bare MgO(100), surface Mg atom (bonded to 5 O, and to Cl of the adsorbate; level with the adsorbate-free surface's top heavy atom) beside the adsorbed product of the step Si2Cl6 → SiCl3* + SiCl3* (SiCl3 = trichlorosilyl), coverage 0.71 per nm² | PBEsol ΔSCF on r2SCAN+rVV10 geometries (remark: its lab check passed, but had no case like this; the product may have lower forms) | magnesium 2p3/2 core-electron binding energy shift (ΔCEBE) from the same level in the substrate 0.88 eV